Simulation summary

r2SCAN gives the neutral V_P defect (site 1 of 6) in beta-RuP4 (30-atom cell, P-rich) (remark: doubtful: it includes the strain energy of another functional's geometry) an energy of formation of 3.49 eV. MACE-MPA-0 (machine-learned potential) predicts that the neutral V_Si defect in CoNi3Si8 (#221) (24-atom cell, from the pure elements) has an energy of formation of 1.14 eV. MACE-MPA-0 (machine-learned potential) gives the neutral Al_Ti defect (next to 6 Al, 2 Ga and 4 Ti) in Ti6GaAl5 (#12) (36-atom cell, from the pure elements) an energy of formation of 0.34 eV. PBEsol predicts that the neutral V_Nb defect in perovskite-type RbNbO3 (#38) (30-atom cell, from the pure elements) has an energy of formation of 12.68 eV.